DFT results

Formula, Space group, Method, Remark, Formation energy referenced to the Cmcm phases of SrLaNaSSe2 and SrLaLiSSe2 [meV per atom]
Sr2La2NaLiS2Se4, Amm2, r²SCAN+SOC, doubtful: it includes the strain energy of another functional's geometry, 1.132